First-principles data

Zr3Ta5C8 in R-3m (+1.6% uniaxial strain along [0001]) was studied in DFT-PBEsol, where its mean ε<sub>trans</sub> equals -0.399 %.
Within DFT-PBEsol, GeMg<sub>2</sub>O<sub>6</sub>Sn in R3 (+1.6% [1-100] uniaxial strain) is found to have a mean ε<sub>trans</sub> of -0.449 %.
CuI<sub>2</sub>P<sub>2</sub>Ru<sub>2</sub> in F-43m (-0.5% [111] uniaxial strain) was studied in DFT-PBE (remark: doubtful), where its mean ε<sub>trans</sub> equals 0.160 %.
Li8GeO6 in P63cm (+4.5% uniaxial strain along [1-100]) was studied in DFT (LDA), where its mean ε<sub>trans</sub> equals -1.074 %.
CdPb<sub>2</sub>Sn<sub>3</sub>Te<sub>6</sub> in P4/mmm (+0.5% [110] uniaxial strain) was studied in DFT-PBEsol, where its mean ε<sub>trans</sub> equals -0.022 %.
Within DFT-PBEsol, GaAlNP in P3m1 (-1% uniaxial strain along [11-20]) is found to have a mean ε<sub>trans</sub> of 0.282 %.
Within DFT-PBEsol, AuFe<sub>6</sub>Pt in P4/mmm (+1.5% [110] uniaxial strain) is found to have a mean ε<sub>trans</sub> of -0.523 %.
Within DFT-PBEsol, C<sub>3</sub>MoN<sub>3</sub>Ta<sub>5</sub> in P3m1 (+2% [11-20] uniaxial strain) is found to have a mean ε<sub>trans</sub> of -0.457 %.